Simulation summary

crystal, space group, method, remark, mixing energy relative to SrIn2SnO6 and SrAl2SnO6 in the R-3 structure [meV atom⁻¹]
SrAlInSnO6, "R3, rhombohedral", HSE06, doubtful: it includes the strain energy of another functional's geometry, 25.28